Simulation summary

* Cr3Sn (space group P6_3/mmc, no. 194): PET-OMat-S (machine-learned potential) formation energy per atom 0.26 eV per atom
* YCoFeSiGe (space group P-4m2, no. 115), SL with (m, n) = (1, 1): GGA-PBEsol formation energy per atom -0.73 eV per atom
* Mn2N (space group Pnnm, no. 58): GGA-PBEsol magnetic moment 1.19 Bohr magnetons per atom
* BiSbNb2O8 (space group Cm, no. 8), SL with (m, n) = (1, 1): r²SCAN+rVV10 optical transition energy (median) 6.149 eV
* MnPtSe4 (space group C2/m): rev-vdW-DF2 589 nm reflectivity 53.41 %, RI at 589 nm 3.474, extinction coefficient k at 589 nm 3.132, RI at 193 nm 1.542, extinction coefficient k at 193 nm 1.429
* YTaN2 (space group P63/mmc): GGA-PBEsol mean atomic volume 11.8 Å3/atom
* ZrRu2Si2 (space group I4/mmm, no. 139): r²SCAN mean atomic volume 15.5 Å3/atom
* SrCoPdGa (space group Pmm2), 1 + 1 superlattice: r²SCAN formation energy per atom -0.38 eV per atom
* Ag2AlGaO4 (space group P-6m2, no. 187), SL with (m, n) = (2, 2): GGA-PBEsol electron band mass 0.45 m₀
* KNaPo (space group P4/nmm, no. 129): GGA-PBEsol formation energy per atom -0.84 eV per atom
* Na2RhSbSe4 (space group P2/m), 1 + 1 superlattice: BEEF-vdW mean atomic volume 23.9 Å3/atom
* Zr6PtPd (space group Pm-3, no. 200): GGA-PBEsol mean atomic volume 19.6 Å3/atom
* TaVMo2Mn2Ge2 (space group P-4m2, no. 115), SL with (m, n) = (2, 2): TM (remark: doubtful) magnetic moment 0.48 Bohr magnetons per atom
* SbRh3 (space group Pm-3m, no. 221): SevenNet-0 (machine-learned potential) formation energy per atom -0.27 eV per atom
* BaMgSbH (space group P4/nmm, no. 129): HSE06 calculated energy gap 1.45 eV
* fluorite-type CuAl2: BEEF-vdW formation energy per atom -0.14 eV per atom [experiment: CuAl2 (I4/mcm): formation enthalpy = -9.75 kcal/mol (298 K)]
* Ru2P2SeS (space group P-1, no. 2), SL with (m, n) = (4, 4): GGA-PBEsol harmonic average of the effective mass of holes over crystal directions 0.595 m₀
* RhCu4 (space group I4/m, no. 87): MACE-MPA-0 (machine-learned potential) formation energy per atom 0.02 eV per atom
* TiNbCu4Al2 (space group P4/mmm), 2 + 2 superlattice: GGA-PBEsol formation energy per atom -0.16 eV per atom
* LaBr2I (space group P21/m): revTPSS (remark: doubtful) electron band mass 2.95 m₀
* beta1-Ni3Si: GGA-PBEsol density of states within about 0.4 eV of the Fermi energy 0.627 states/eV per atom
* RbAlBiH (space group R3m, no. 160): GGA-PBEsol mean atomic volume 28.3 Å3/atom
* V6PdPt (space group Pm-3), 1 + 1 superlattice: GGA-PBEsol B0 228 GPa
* LiCuSiS3 (space group P1, no. 1), SL with (m, n) = (2, 2): HSE06 calculated energy gap 2.88 eV